First-principles data

formula & symmetry & system & theory & remark & out-of-plane strain ε$_{⊥}$ for the (100) orientation [%] \\
\hline
Na2CaSnSTe3 & Cm & +3% biaxial strain in the (100) plane & r2SCAN & - & -3.055 \\
BiSbV$_{2}$O$_{8}$ & P2, #3 & (100) in-plane biaxial strain of +4.5% & r2SCAN & doubtful: two programs disagree under PBEsol & 1.562 \\